When CdMgSTe (Pmm2) is calculated with DFT-HSE06, the calculated bandgap energy is 1.91 eV.